Simulation summary

compound, symmetry, method, remark, highest Γ-point phonon frequency [cm⁻¹]
Ba3OSe2, P-3m1, SevenNet-0 (machine-learned potential), without LO-TO splitting, 239
Zn2BiS, R-3m, SevenNet-l3i5 (machine-learned potential), without LO-TO splitting, 133